Calculated properties

compound  system  theory  remark  relative enthalpy at 298 K (vs. separated reactants) [kJ/mol]
precursor complex in the gas-phase ligand metathesis of WH$_{3}$(O)Cl with BH$_{3}$ giving WH$_{4}$(O) and BH$_{2}$Cl  singlet  PBE0-D3(BJ)//ωB97X-D3(BJ) (ωB97X-V for some structures)  not checked against measurements  -144.9